First-principles data

HSE06 gives NbTaC (space group P31m, no. 157) a calculated Eg of 0.00 eV.
PBEsol predicts that Sr2Ca2Mg2P2BiSb (space group Cm, no. 8) (remark: doubtful) has a static dielectric constant of 16.9.
PBEsol gives CuPdRhTi (space group Pmmm, no. 47) (at the lattice parameters of ZrRhPdCu) a density of electronic states g(E) within roughly 0.2 eV on either side of the Fermi level of 0.324 states/eV per atom, an average band velocity magnitude at EF of 2.860 10⁵ m/s, a direction-averaged Drude plasma frequency of 2.523 eV and an orientation-averaged ρλ product of 35.06 10⁻¹⁶ Ω m².
r2SCAN predicts that BAl3AsSb3 (space group R3m, no. 160) has a theoretical density of 4.421 g/cc, a mean nearest-neighbour (NN) spacing of 2.457 Å, a length of lattice vector a of 4.114 Å, a c-axis length of 40.90 Å and an avg. NN distance at the B site (4 neighbors) of 2.431 Å.
LDA predicts that LaLu2Cu (space group P4mm) has a volume per atom of 24.0 Å³ per atom.
r2SCAN+rVV10 gives NiCoBaP2 (space group I-4m2, no. 119) a magnetic moment per atom of 0.30 μB per atom.
HSE06 gives ScGeIO6 (space group P312, no. 149) a theoretical density of 4.785 g/cc, a mean nearest-neighbour (NN) spacing of 1.959 Å, a length of lattice vector a of 5.301 Å, a c-axis length of 4.856 Å and an avg. NN distance at the Ge site (6 neighbors) of 2.385 Å.
MACE-MPA-0 (machine-learned potential) gives MoPt (space group Pmma) (remark: without LO-TO splitting) a highest Γ-point phonon frequency of 192 cm^-1.